r2SCAN+rVV10 run on freestanding (101)-oriented tetragonal ZrO2 (P42/nmc) thin film with a thickness of 5 cation layers, planes indexed using lattice constants 3.6, 3.6, 5.2 Å, after adsorption of 1 NH3 on each face of the 45 Å² cell (remark: not checked against measurements) finished: Δd_1,2/d_bulk (cation layers counted from the surface, average of both surfaces) = -0.7 %, Δd_2,3/d_bulk (cation layers counted from the surface, average of both surfaces) = -0.1 %
r2SCAN+rVV10 run on a free-standing (011) film of 8 cation layers cut from polar orthorhombic (Pca21) HfO2, polar axis c, at -3% biaxial strain, with 1 × (OH⁻ added on the positive face and H⁺ added on the negative face) per 35 Å² cell (remark: not checked against measurements; it may have no barrier to the lower form; only metastable) finished: interlayer relaxation between cation layers 1 and 2 relative to the bulk (numbered from the positive polar surface) = -20.7 %, interlayer relaxation between cation layers 2 and 3 relative to the bulk (numbered from the positive polar surface) = 9.4 %, interlayer relaxation between cation layers 3 and 4 relative to the bulk (numbered from the positive polar surface) = -2.4 %, interlayer relaxation between cation layers 4 and 5 relative to the bulk (numbered from the positive polar surface) = 1.5 %, interlayer relaxation between cation layers 5 and 6 relative to the bulk (numbered from the positive polar surface) = -1.4 %, interlayer relaxation between cation layers 6 and 7 relative to the bulk (numbered from the positive polar surface) = 3.4 %
r2SCAN+rVV10 run on slab model of the antipolar orthorhombic Pbca Hf0.5Zr0.5O2 (211) surface (free-standing, 4 cation layers), bare slab with cations ordered in alternating Hf and Zr planes, Miller indices for a 10.0 × 5.2 × 5.1 Å cell (remark: this method missed its lab check) finished: cation interlayer relaxation Δd_1,2 vs. bulk (counted from the higher-E_vac surface) = 0.3 %, cation interlayer relaxation Δd_2,3 vs. bulk (counted from the higher-E_vac surface) = 0.3 %, cation interlayer relaxation Δd_3,4 vs. bulk (counted from the higher-E_vac surface) = 0.4 %
r2SCAN+rVV10 run on a free-standing (0001) film of 8 cation layers cut from α (corundum, R-3c) Al2O3, indexed on a 4.8 × 4.8 × 13.0 Å cell, at +2% biaxial strain, bare (remark: this method missed its lab check) finished: Δd_1,2/d_bulk (cation layers counted from the surface, average of both surfaces) = -21.6 %, Δd_2,3/d_bulk (cation layers counted from the surface, average of both surfaces) = 3.3 %, Δd_3,4/d_bulk (cation layers counted from the surface, average of both surfaces) = 1.0 %, Δd_4,5/d_bulk (cation layers counted from the surface, average of both surfaces) = -0.7 %
r2SCAN+rVV10 run on a free-standing (0001) film of 6 cation layers cut from α (corundum, R-3c) Ga2O3, indexed on a 5.0 × 5.0 × 13.4 Å cell, bare (remark: this method missed its lab check) finished: Δd_1,2/d_bulk (cation layers counted from the surface, average of both surfaces) = -20.5 %, Δd_2,3/d_bulk (cation layers counted from the surface, average of both surfaces) = 2.5 %, Δd_3,4/d_bulk (cation layers counted from the surface, average of both surfaces) = 1.8 %
r2SCAN+rVV10 run on self-supporting (112)-cut sheet of tetragonal anatase (I41/amd) TiO2 made up of 6 layers of cations, adsorbate density 3 H2O/29 Å² on each face (remark: not checked against measurements) finished: Δd_1,2/d_bulk (cation layers counted from the surface, average of both surfaces) = -0.8 %, Δd_2,3/d_bulk (cation layers counted from the surface, average of both surfaces) = 0.0 %, Δd_3,4/d_bulk (cation layers counted from the surface, average of both surfaces) = -0.3 %